Simulation summary

formula, symmetry, theory, result, experimental value
inverse spinel cadmium indate, Imma, DFT-r2SCAN, energy of formation -1.6 eV per atom, -
RhZr3, I-42m, DFT-r2SCAN, density 7.57 g/cm³; energy above competing phases 2 meV/atom; cohesive energy 6.07 eV/atom; states at Fermi level 1.13 per eV per atom, "RhZr3 (amorphous): density 7.56 g/cm³ (melt-spun metallic glass, nominal composition)"
Na2C3O7, P-1, DFT-PBEsol, volume 15 Å³ per atom, -
TaUN3, Pnma, DFT-r2SCAN, net moment 0.0 μB per atom, -
lutetium fluoride (LuF3), R-3c, r²SCAN+rVV10, net moment 0.0 μB per atom, -
AlInCaTe4, I-4, r²SCAN+rVV10, energy of formation -0.8 eV per atom, -
LiHf2ReO8, P2/c, r²SCANh, computed band gap 2.9 eV, -
Nb2Ni3Ga, P63/mmc, DFT-PBE, volume 14 Å³ per atom, -